DFT results

hexagonal HCoOCl [#186], Fe replacing Co (Fe_Co), 25% Fe doping
functional: PBEsol+SOC
net spin moment of the cell: 13 μB
largest spin moment on one atom: 3.592 μB
largest orbital moment on one atom, in size: 0.152 μB

orthorhombic TiHf2NbO8 [#35], neutral Hf-site vacancy (V_Hf) (site 1 of 2), 24-atom simulation cell
functional: HISS
net spin moment of the cell: 2 μB
largest spin moment on one atom: 0.909 μB

rhombohedral InGaZnO4 (IGZO) [#160], Co replacing Ga (Co_Ga), 1 out of 4
functional: r²SCAN
remark: doubtful
net spin moment of the cell: 2 μB
largest spin moment on one atom: 1.764 μB

trigonal ordered Sc0.125In0.375Al0.5N [#156], Cd replacing Al (Cd_Al) (site 2 of 4), 25% Cd doping
functional: BEEF-vdW
remark: doubtful: the moment doesn't fit the electron count, so bands are partly filled on this k-mesh
net spin moment of the cell: 0.895 μB
largest spin moment on one atom: 0.581 μB

tetragonal AgCd2GaSe4 [#121], As replacing Se (As_Se), 1 out of 16
functional: GGA-PBEsol
remark: doubtful
net spin moment of the cell: 0.353 μB
largest spin moment on one atom: 0.070 μB

rhombohedral RbCaCl3 (rubidium calcium chloride) [#161], neutral Ca on the Rb site (Ca_Rb), 40-atom simulation cell
functional: MS0
net spin moment of the cell: 1 μB
largest spin moment on one atom: 0.104 μB

cubic K2FeO6I [#225], neutral Fe on the I site (Fe_I), 40-atom simulation cell
functional: GGA-PBEsol
remark: not the ground state; doubtful: the moment doesn't fit the electron count, so bands are partly filled on this k-mesh
net spin moment of the cell: 24.39 μB
largest spin moment on one atom: 3.687 μB

tetragonal Co3Cu4Al7 [#123], Zn replacing Al (Zn_Al) (site 1 of 4), 7.14% Zn doping
functional: r²SCAN
remark: doubtful
net spin moment of the cell: 3.322 μB

orthorhombic ordered Cd0.75Zn0.25O [#31], Au replacing Cd (Au_Cd) (site 1 of 2), 1 out of 12
functional: r²SCAN
net spin moment of the cell: 1 μB
largest spin moment on one atom: 0.300 μB

chalcopyrite silver aluminum sulfide, Rh replacing Ag (Rh_Ag), 1 out of 10
functional: DFT-LDA
net spin moment of the cell: 2 μB
largest spin moment on one atom: 1.313 μB

orthorhombic La3ScO6 [#36], N replacing O (N_O) (site 1 of 4), 1 out of 24
functional: r²SCAN
net spin moment of the cell: 1 μB
largest spin moment on one atom: 0.698 μB

monoclinic AgCrTiS4 [#10], Ni replacing Cr (Ni_Cr), 1 out of 4
functional: r²SCAN
net spin moment of the cell: 10 μB
largest spin moment on one atom: 2.805 μB

orthorhombic ordered Ga0.75Al0.25N [#42], neutral N-site vacancy (V_N) (site 1 of 4), 32-atom simulation cell
functional: r2SCAN+D3(BJ)
net spin moment of the cell: 1 μB
largest spin moment on one atom: 0.097 μB

geikielite (MgTiO3) [R-3], Cd substituting for Ti, 25% Cd
functional: r²SCAN
net spin moment of the cell: 2 μB
largest spin moment on one atom: 0.484 μB

M-type lutetium tantalate [#15], Ru replacing Lu (Ru_Lu), 1 out of 4
functional: optB88-vdW
net spin moment of the cell: 1 μB
largest spin moment on one atom: 0.828 μB

Cu2PtC6N8H6 [P-3m1], neutral H vacancy, 69-atom cell
functional: r²SCAN
net spin moment of the cell: 1 μB
largest spin moment on one atom: 0.418 μB

Ba3Mg2Cu2Sb4 [P-3m1], neutral Cu vacancy, 44-atom cell
functional: DFT-LDA
remark: doubtful: the moment doesn't fit the electron count, so bands are partly filled on this k-mesh
net spin moment of the cell: 0.511 μB
largest spin moment on one atom: 0.083 μB

antifluorite magnesium germanide [#225], As replacing Mg (As_Mg), 1 out of 32
functional: HSE
remark: doubtful
net spin moment of the cell: 1 μB

Zn2TiO4 [P4322], Mo substituting for Ti, 1 in 4
functional: WC
net spin moment of the cell: 2 μB
largest spin moment on one atom: 1.436 μB

CdI2-type silicon disulfide, Fe replacing Si (Fe_Si), 1 out of 9
functional: optB86b-vdW+U
net spin moment of the cell: 2.001 μB
largest spin moment on one atom: 2.318 μB

trigonal Mg3Cd3S4Te2 [#156], Sb replacing Te (Sb_Te) (next to 3 Cd and 1 Mg), 1 out of 8
functional: r2SCAN+D3(BJ)
remark: doubtful: the moment doesn't fit the electron count, so bands are partly filled on this k-mesh
net spin moment of the cell: 0.556 μB
largest spin moment on one atom: 0.167 μB

trigonal ordered Cd0.125Zn0.875O [#156], neutral Zn-site vacancy (V_Zn) (site 3 of 7), 48-atom simulation cell
functional: DFT-LDA
remark: doubtful: the moment doesn't fit the electron count, so bands are partly filled on this k-mesh
net spin moment of the cell: 1.353 μB
largest spin moment on one atom: 0.348 μB

orthorhombic Cd5ZnSe5Te [#25], Ga replacing Cd (Ga_Cd) (site 5 of 5), 1 out of 10
functional: HSE
remark: doubtful
net spin moment of the cell: 0.000 μB
largest spin moment on one atom: 0.000 μB

hexagonal Hf2N2Se [#194], Si replacing N (Si_N), 1 out of 16
functional: rev-vdW-DF2
remark: doubtful: the moment doesn't fit the electron count, so bands are partly filled on this k-mesh
net spin moment of the cell: 0.667 μB
largest spin moment on one atom: 0.097 μB

monoclinic ordered Hf0.5Ti0.5SiO4 [#6], N replacing O (N_O) (site 8 of 8), 1 out of 32
functional: GGA-PBEsol
net spin moment of the cell: 1 μB
largest spin moment on one atom: 0.585 μB

post-perovskite manganese metagermanate, neutral Ge-site vacancy (V_Ge), 30-atom simulation cell
functional: LDA+U
remark: not the ground state
net spin moment of the cell: 26 μB
largest spin moment on one atom: 4.663 μB

Ag2CO3 [P21/m], Co substituting for C, 1 in 6
functional: r2SCANh
remark: doubtful
net spin moment of the cell: 4.985 μB

hexagonal gallium nitride, Se replacing Ga (Se_Ga), 1 out of 18
functional: r²SCAN
net spin moment of the cell: 1 μB
largest spin moment on one atom: 0.383 μB

In7GaGeP7 [P1], far pair
functional: r2SCAN+D3(BJ)
remark: doubtful
net spin moment of the cell: 0.228 μB
largest spin moment on one atom: 0.065 μB

monoclinic ordered In0.375Ga0.375Al0.25N [#6], neutral N-site vacancy (V_N) (site 8 of 8), 32-atom simulation cell
functional: GGA-PBEsol
remark: doubtful
net spin moment of the cell: 0.238 μB
largest spin moment on one atom: 0.016 μB

orthorhombic Ga3AsSb2 [#25], neutral Sb-site vacancy (V_Sb) (site 2 of 3), 24-atom simulation cell
functional: r2SCAN+rVV10
remark: doubtful: the moment doesn't fit the electron count, so bands are partly filled on this k-mesh
net spin moment of the cell: 0.746 μB
largest spin moment on one atom: 0.085 μB

tetragonal RbCuC2 [#131], neutral Cu-site vacancy (V_Cu), 32-atom simulation cell
functional: GGA-PBEsol
net spin moment of the cell: 0.996 μB
largest spin moment on one atom: 0.125 μB